Ga4TeSe3 (space group P3m1) by SevenNet-l3i5+D3(BJ) (machine-learned potential) => volume 26.2 Å³ per atom
HfTi3Si4 (hafnium titanium silicide) (space group Pm), biaxially strained by -2% in the (001) plane by r²SCAN => maximum distance from Ti to its first-shell neighbors 2.840 angstrom, strain perpendicular to the (001) plane 1.779 %